First-principles data

crystal; symmetry; case; method; remark; result
Sr₄SnTe₅; I4/mmm; -; SG4; -; volume per atom 35 Å³/atom
CaMnF₆; R3̄; -; HISS; -; net magnetization 0.4 μB per atom
Au₈SeF₆; R3̄; -; PBEsol; without LO-TO splitting; top zone-centre optical mode 298 cm⁻¹
LaNiIn₂Si; Imm2; at the lattice parameters of LaPdIn₂Si; MACE-MPA-0 (machine-learned potential); -; minimum optical phonon frequency ω_min at the Γ point (imaginary modes negative) -40.66 cm⁻¹
ScRhPtAu; Pmmm; -; HSE06; -; "polycrystalline shear wave velocity 2.434 km/s; Debye temperature from elastic constants 321.9 K"
AuPd₃; I4/mmm; at the lattice parameters of AuCu₃; PBEsol+SOC; -; "density of electronic states g(E) within roughly 0.2 eV on either side of the Fermi level 1.247 states/eV per atom; average vF 3.058 10⁵ m/s"
ordered LiGeAs₀.₅P₀.₅; Pm; -; PET-OMat-S (machine-learned potential); -; volume per atom 20 Å³/atom
RbMoTeO₆; P312; -; PBEsol+DMFT; -; "largest screened d-shell local moment in the paramagnetic phase 0.363 Bohr magnetons; largest instantaneous d-shell moment m_inst 1.593 Bohr magnetons; QP mass enhancement 1.579"
RhAu; I4₁/amd; -; PET-OMat-S (machine-learned potential); without LO-TO splitting; top zone-centre optical mode 186 cm⁻¹
ordered ZnSn₀.₅Si₀.₅Sb₀.₅P₁.₅; P1; -; PBEsol; doubtful; εs 16
CdHfO₃; R3̄; -; SevenNet-0 (machine-learned potential); -; volume per atom 14 Å³/atom
ZrTiBSe; R3m; -; LDA; -; volume per atom 15 Å³/atom
TiIrAl; P6̄2m; -; HISS+SOC; -; volume per atom 15 Å³/atom
rutile IrO₂; -; -; r²SCAN+D3(BJ)-ATM; -; density of electronic states g(E) within roughly 0.2 eV on either side of the Fermi level 0.476 states/eV per atom
ScGe₂; Cmcm; +3.6% uniaxial deformation along [001]; HISS; -; "density of electronic states g(E) within roughly 0.2 eV on either side of the Fermi level 0.286 states/eV per atom; strain energy 12.25 meV per atom; uniaxial tensile stress (negative in compression) 6.104 GPa"
CaNiF₆; R3̄; +4.5% strain along [11̄00], no Poisson relaxation; LDA; -; calculated band gap 1.2 eV